DFT results

compound & symmetry & method & remark & result \\
\hline
TiMoS4 & R3m & r2SCAN+D3(BJ) & without LO-TO splitting & highest optical phonon frequency at Γ 455 cm-1 \\
Ba2SrPbPt2O6 & Cm & DFT-PBEsol & doubtful & static k value 27 \\